Calculated properties

With r²SCAN, we obtain for the point defect Sb_Ge (next to 1 Ge and 3 Sn) in SnSi2Ge3 (space group P3m1) (on 1 of 12 sublattice sites) (remark: doubtful) a density of states within about 0.4 eV of the Fermi level of 0.165 states/eV per atom. Calculations on a sheet of 10H-PbI2 (space group P3m1) (number of layers: 1) with PBE+D3 (remark: doubtful: it includes the strain energy of another functional's geometry) yield a formation energy of -0.91 eV per atom. With r²SCAN, we obtain for the (100) surface of LaCuSb2 (space group P4/nmm) (8.8 Å film) (remark: doubtful) a density of states within about 0.2 eV of the Fermi level of 0.314 states/eV per atom. Calculations on a (0001) slab of corundum-type In2S3 (11.9 Å thick film) with GGA-PBE yield an electron affinity of 5.83 eV. With PET-OMat-S (machine-learned potential), we obtain for the (001) surface of Ti2Ag (space group I4/mmm) (18.1 Å film) a surface energy of 2.51 J/m². With r2SCAN+D3(BJ), we obtain for the bismuth iridium niobium sulfide BiIr2NbS8 (space group Pmn2_1) a volume of 20.6 Å³ per atom. With GGA-PBEsol, we obtain for the molybdenum ruthenium silicide MoRu3Si4 (space group P-6m2) a density of states within about 0.4 eV of the Fermi level of 0.526 states/eV per atom and an energy of mixing from RuSi and MoSi in the P-6m2 structure of -16.46 meV/atom. With GGA-PBE, we obtain for the neutral point defect Vac_Al (next to 11 Al, 2 Cu and 2 Pt) in RuPtCu2Al8 intermetallic (space group C222) (36-atom simulation cell) a density of states within about 0.4 eV of the Fermi level of 0.415 states/eV per atom. Calculations on a (100) slab of TaNO (space group C2/m) (6.2 Å thick film) with HSE06@PBE yield an ionization energy of 8.14 eV. With GGA-PBEsol, we obtain for the neutral point defect N_i in Mg3NF3 (space group Pm-3m) (28-atom simulation cell) a net spin moment of the cell of 1 μB and a largest spin moment on one atom of 0.214 μB. Calculations on Mn substituting for Ag in Ag (space group Fm-3m) (1 in 27) with GGA-PBE (remark: doubtful) yield a density of states within about 0.4 eV of the Fermi level of 0.301 states/eV per atom. Calculations on the scandium aluminum gallium oxide Sc4Al3GaO12 (space group R3) with GGA-PBEsol yield a volume of 10.2 Å³ per atom. Calculations on a (11-20) slab of alpha-GeTe (space group R3m) (4.2 Å thick film) with LAK yield an ionization energy of 4.67 eV. Calculations on the indium gallium selenide InGaSe2 (space group Pm) with HSE06@PBE yield a calculated smallest direct gap of 1.104 eV. With GGA-PBE, we obtain for the point defect Al_Ni in PdNi intermetallic (space group R-3m) (6.25% Al doping) (remark: doubtful) a net spin moment of the cell of 14.4 μB. Calculations on a (11-20) slab of PbSb2O6-type CaSb2O6 (8.0 Å thick film) with HSE yield an electron affinity of 4.88 eV. With GGA-PBE, we obtain for the (100) surface of HfSiO4 (space group I-4m2) (5.6 Å film) an ionization energy of 5.92 eV. With GGA-PBEsol, we obtain for the point defect P_C in Ti5C2N3 (space group C2/m) (on 1 of 6 sublattice sites) (remark: doubtful: it includes the strain energy of another functional's geometry) a substitution energy of 1.74 eV. With GGA-PBE, we obtain for a (100) slab of cerium copper germanide CeCu2Ge2 (space group I4/mmm) (4.2 Å thick film) (remark: doubtful) a distance between the film's outermost nuclei of 2.429 Å. Calculations on a (11-20) slab of MoSiC2 (space group R3m) (7.8 Å thick film) with GGA-PBE yield a density of states within about 0.2 eV of the Fermi level of 0.471 states/eV per atom. With r²SCAN, we obtain for a (10-10) slab of Sn3STe2 (space group P-3m1) (15.0 Å thick film) an ionization energy of 4.26 eV. With GGA-PBE, we obtain for the yttrium scandium indium nitride YScInN3 (space group P3m1) a volume of 13.1 Å³ per atom. With GGA-PBE, we obtain for a (11-20) slab of Zr2IrAuSn2 intermetallic (space group R3m) (11.3 Å thick film) (remark: doubtful: it includes the strain energy of another functional's geometry) a surface energy of 1.62 J/m². Calculations on the (11-20) surface of AlBNP (space group P3m1) (9.5 Å film) with r²SCAN yield an electron affinity of 3.24 eV. With r²SCAN, we obtain for the neutral point defect Vac_Zr (site 1 of 2) in Hf3Zr2S3Se7 (space group P3m1) (pure-element reservoirs, 45-atom supercell) (remark: doubtful: it includes the strain energy of another functional's geometry) a formation energy of 8.20 eV. Calculations on a (0001) film of gallium carbide Ga13C2 (around 12 Å in thickness) with GGA-PBEsol yield a density of states within about 0.2 eV of the Fermi level of 0.243 states/eV per atom. With PBE+D3(BJ), we obtain for the (0001) surface of alpha-Ga2O3 (space group R-3c) (6.8 Å film) an electron affinity of 4.21 eV. As measured, Ga2O3 (β) has an electron affinity of 4 eV (bulk). Calculations on the point defect Ga_Si in Si-I (on 1 of 54 sublattice sites) with PET-OMat-S (machine-learned potential) yield a substitution energy of 0.44 eV. With PBE+D3, we obtain for a (001) slab of zinc tin oxide ZnSn2O5 (space group Cmcm) (10.4 Å thick film) (remark: doubtful: it includes the strain energy of another functional's geometry) a surface energy of 1.79 J/m². Calculations on the (001) surface of Hf2ZrCN2 (space group I4/mmm) (6.9 Å film) with GGA-PBEsol (remark: doubtful: it includes the strain energy of another functional's geometry) yield a surface energy of 1.54 J/m². Calculations on In3Ga2P4As (space group Imm2) with PET-OMAD-S+D3(BJ) (machine-learned potential) (remark: without LO-TO splitting) yield a highest zone-center phonon of 352 cm⁻¹. With GGA-PBEsol, we obtain for the point defect Ir_Nb in rhombohedral perovskite KNbO3 (on 1 of 9 sublattice sites) a net spin moment of the cell of 2 μB.